Computed values

gaseous HfMe(OMe)3; PBE0-D3(BJ); Hf-C internuclear separation (center-ligand) 2.221 Å; Hf-O internuclear separation (center-ligand) 1.910 Å; intrinsic atomic orbital charge on the central Hf 1.54 e; Q_Bader of the central Hf 2.57 e